SrCaCu2Si2 (P4mm), on the lattice of SrCaIr2Si2 by r²SCAN => average DOS within approximately ±0.2 eV of the Fermi level 0.449 states/eV per atom, direction-averaged Drude plasma frequency 3.995 eV, intraband plasma frequency ω$_{p}$ (E ∥ ab) 4.494 eV, Drude ħω_p (c-axis component) 2.737 eV, product of resistivity and electron mean free path, averaged over directions 17.40 10⁻¹⁶ Ω m², in-plane ρ$_{0}$ × λ (⊥ c) 14.01 10⁻¹⁶ Ω m²
GaYLa$_{2}$ (P4/mmm, No. 123) by GGA-PBEsol (remark: doubtful) => average DOS within approximately ±0.2 eV of the Fermi level 1.071 states/eV per atom
PbSnSi (P$\bar{3}$m1, No. 164) by LDA => average DOS within approximately ±0.2 eV of the Fermi level 0.257 states/eV per atom, shear modulus (VRH average) 15.40 GPa, Young's modulus E in the Hill approximation 41.39 GPa, elastic constant C$_{11}$ 59.94 GPa, elastic constant C$_{12}$ 36.24 GPa, elastic constant C$_{13}$ 30.58 GPa
Nb$_{5}$Si (Cmmm, No. 65) by r2SCAN+SOC => average DOS within approximately ±0.2 eV of the Fermi level 0.751 states/eV per atom
ZnGe (C2/m) by HSEsol => average DOS within approximately ±0.2 eV of the Fermi level 0.179 states/eV per atom, mean carrier speed at the Fermi energy 9.426 10⁵ m/s
In$_{2}$CuPd$_{3}$ (P4/mmm, No. 123) by HSE12s => average DOS within approximately ±0.2 eV of the Fermi level 0.274 states/eV per atom
Ti5Ir (Cmmm) by GGA-PBEsol => average DOS within approximately ±0.2 eV of the Fermi level 1.361 states/eV per atom, shear modulus (VRH average) 53.71 GPa, Young's modulus E in the Hill approximation 143.6 GPa, Poisson's ratio from the Hill-averaged bulk and shear moduli 0.337, aggregate compressional wave velocity V$_{P}$ 5.361 km s⁻¹, transverse elastic wave velocity in the polycrystal 2.656 km s⁻¹
Ti3Sn (Pm-3m), -1.6% biaxial strain in the (001) plane by GGA-PBEsol => average DOS within approximately ±0.2 eV of the Fermi level 1.408 states/eV per atom, mean carrier speed at the Fermi energy 2.013 10⁵ m/s, E$_{strain}$ 1.319 meV atom⁻¹, direction-averaged in-plane stress σ$_{ip}$ (positive for tension) -0.772 GPa
Al$_{2}$AuNb (P4/mmm, No. 123) by r²SCAN => average DOS within approximately ±0.2 eV of the Fermi level 0.339 states/eV per atom, mean carrier speed at the Fermi energy 5.004 10⁵ m/s, direction-averaged Drude plasma frequency 4.747 eV, intraband plasma frequency ω$_{p}$ (E ∥ ab) 4.388 eV, Drude ħω_p (c-axis component) 5.393 eV, product of resistivity and electron mean free path, averaged over directions 15.41 10⁻¹⁶ Ω m²
Mo$_{2}$TiNbSi$_{4}$ (Pm, No. 6) by r²SCAN => average DOS within approximately ±0.2 eV of the Fermi level 0.498 states/eV per atom
FeSr$_{2}$O$_{2}$F$_{2}$ (I4/mmm, No. 139), [110] axis strained uniaxially by -3.6% by optB88-vdW => average DOS within approximately ±0.2 eV of the Fermi level 0.329 states/eV per atom, spin polarization P close to the Fermi level -73.62 %, largest local spin magnetic moment μ$_{spin}$ 2.881 Bohr magnetons
In$_{2}$Te (C2/m, No. 12), -4.5% biaxial strain parallel to (001) by GGA-PBEsol => average DOS within approximately ±0.2 eV of the Fermi level 0.301 states/eV per atom, direction-averaged in-plane stress σ$_{ip}$ (positive for tension) -1.204 GPa
LaRh2In2B (P4/mmm), on the lattice of LaCo2In2B by HSE06 => average DOS within approximately ±0.2 eV of the Fermi level 0.492 states/eV per atom
NiScGe (P6$_{3}$mc, No. 186), at the lattice parameters of ScNiSn by r²SCAN => average DOS within approximately ±0.2 eV of the Fermi level 0.731 states/eV per atom, direction-averaged Drude plasma frequency 3.858 eV, intraband plasma frequency ω$_{p}$ (E ∥ ab) 3.603 eV, Drude ħω_p (c-axis component) 4.324 eV, product of resistivity and electron mean free path, averaged over directions 12.56 10⁻¹⁶ Ω m², in-plane ρ$_{0}$ × λ (⊥ c) 15.10 10⁻¹⁶ Ω m²
ordered Ge$_{0.25}$Si$_{0.75}$ (R$\bar{3}$, No. 148), [0001] axis strained uniaxially by +1% by SCAN => average DOS within approximately ±0.2 eV of the Fermi level 0.059 states/eV per atom
Pt$_{4}$RhFe (Amm2, No. 38) by GGA-PBEsol => average DOS within approximately ±0.2 eV of the Fermi level 1.228 states/eV per atom, spin polarization P close to the Fermi level 16.73 %, shear modulus (VRH average) 83.39 GPa, Young's modulus E in the Hill approximation 226.2 GPa, largest local spin magnetic moment μ$_{spin}$ 3.198 Bohr magnetons, Poisson's ratio from the Hill-averaged bulk and shear moduli 0.356
Rh$_{2}$TaB$_{4}$ (Immm, No. 71) by LDA => average DOS within approximately ±0.2 eV of the Fermi level 0.219 states/eV per atom
copper (Fm$\bar{3}$m, No. 225), [110] axis strained uniaxially by -1% by WC => average DOS within approximately ±0.2 eV of the Fermi level 0.300 states/eV per atom, mean carrier speed at the Fermi energy 10.86 10⁵ m/s, direction-averaged Drude plasma frequency 9.066 eV, product of resistivity and electron mean free path, averaged over directions 6.552 10⁻¹⁶ Ω m²; vs observed: unstrained Cu (Fm-3m): plasma energy = 8.76 eV (Drude fit to optical data)
PdCu4 (I4/m) by LDA => average DOS within approximately ±0.2 eV of the Fermi level 0.313 states/eV per atom
Al$_{4}$CuAg$_{2}$Ir (P3m1, No. 156) by HSE06 => average DOS within approximately ±0.2 eV of the Fermi level 0.190 states/eV per atom, shear modulus (VRH average) 38.06 GPa, Young's modulus E in the Hill approximation 103.4 GPa, elastic constant C$_{11}$ 192.1 GPa, elastic constant C$_{12}$ 116.9 GPa, elastic constant C$_{13}$ 77.04 GPa
Pb$_{2}$Fe (I4/mcm, No. 140) by GGA-PBEsol => average DOS within approximately ±0.2 eV of the Fermi level 0.798 states/eV per atom, spin polarization P close to the Fermi level -43.56 %, shear modulus (VRH average) 37.10 GPa, Young's modulus E in the Hill approximation 94.25 GPa, elastic constant C$_{11}$ 119.7 GPa, elastic constant C$_{12}$ 30.56 GPa
AuPtCa$_{2}$N (P4/mmm, No. 123), at the lattice parameters of Ca$_{2}$NiAuN by OFR2 => average DOS within approximately ±0.2 eV of the Fermi level 0.298 states/eV per atom
TiAu4 (I4/m), +1.6% biaxial strain in the (110) plane by mBEEF (remark: doubtful: the average over energy may be far from the value at the Fermi level itself, and can even change the other way) => average DOS within approximately ±0.2 eV of the Fermi level 0.585 states/eV per atom
AlPtRhMn (F$\bar{4}$3m, No. 216) by HSE06 => average DOS within approximately ±0.2 eV of the Fermi level 0.205 states/eV per atom, spin polarization P close to the Fermi level 64.23 %, largest local spin magnetic moment μ$_{spin}$ 4.231 Bohr magnetons
lanthanum digermanide (R$\bar{3}$m, No. 166) by r²SCAN => average DOS within approximately ±0.2 eV of the Fermi level 0.591 states/eV per atom, mean carrier speed at the Fermi energy 4.674 10⁵ m/s, direction-averaged Drude plasma frequency 3.947 eV, intraband plasma frequency ω$_{p}$ (E ∥ ab) 4.329 eV, Drude ħω_p (c-axis component) 3.045 eV, product of resistivity and electron mean free path, averaged over directions 16.15 10⁻¹⁶ Ω m²
Ni$_{5}$Ti (Cmmm, No. 65), -3% [001] uniaxial strain, lateral dimensions fixed by LDA => average DOS within approximately ±0.2 eV of the Fermi level 0.949 states/eV per atom, E$_{strain}$ 9.854 meV atom⁻¹, uniaxial stress (+ tensile, − compressive) -10.67 GPa
Ga$_{4}$BP$_{4}$Sb (R3m, No. 160), under 9 GPa pressure by r²SCAN => average DOS within approximately ±0.2 eV of the Fermi level 0.105 states/eV per atom
ordered CdS$_{0.5}$Se$_{0.5}$ (I4$_{1}$/amd, No. 141), +0.75% biaxial strain parallel to (001) by LDA => average DOS within approximately ±0.2 eV of the Fermi level 0.277 states/eV per atom, E$_{strain}$ 1.096 meV atom⁻¹, direction-averaged in-plane stress σ$_{ip}$ (positive for tension) 1.111 GPa
AlTiSe (P4/nmm, No. 129), at the lattice parameters of ZrAlSe by GGA-PBEsol => average DOS within approximately ±0.2 eV of the Fermi level 0.713 states/eV per atom
HfSeTe (P3m1, No. 156), [11$\bar{2}$0] axis strained uniaxially by +1.2% by mBEEF => average DOS within approximately ±0.2 eV of the Fermi level 0.180 states/eV per atom
AgAuPdSr (I$\bar{4}$m2, No. 119), at the lattice parameters of CaPdAuAg by rev-vdW-DF2 => average DOS within approximately ±0.2 eV of the Fermi level 0.242 states/eV per atom, mean carrier speed at the Fermi energy 8.565 10⁵ m/s
SnRhZr$_{6}$ (Pm$\bar{3}$, No. 200) by GGA-PBEsol => average DOS within approximately ±0.2 eV of the Fermi level 1.199 states/eV per atom